Simulation summary

When the surface reaction Zn(C2H5)2F_ads → Zn(C2H5)2_ads + F_ads on single-crystal Mo(110) is calculated with harmonic transition-state theory on RPBE//rev-vdW-DF2 (remark: a bond is so stretched that an adsorbate may be little more than its pieces; the path may not begin at the reactant's pose; no saddle was found on the path), the base-10 logarithm of the forward reaction rate constant in s⁻¹ at 200 °C is 13.0, the base-10 logarithm of the forward reaction rate constant in s⁻¹ at 300 °C is 13.0 and the base-10 logarithm of the forward reaction rate constant in s⁻¹ at 400 °C is 13.1.
When the reaction AlFI* → AlI* + F* on Al-terminated Al3Ti(110) is calculated with harmonic transition-state theory on optB88-vdW//rev-vdW-DF2 (remark: the same calculation in rev-vdW-DF2 missed its lab check on barriers), the base-10 logarithm of the forward reaction rate constant in s⁻¹ at 200 °C is 7.0, the base-10 logarithm of the forward reaction rate constant in s⁻¹ at 300 °C is 8.0, the base-10 logarithm of the forward reaction rate constant in s⁻¹ at 400 °C is 8.8 and the common logarithm of the rate constant of the back reaction in s⁻¹ per site, at 300 °C and unit coverages is 11.9.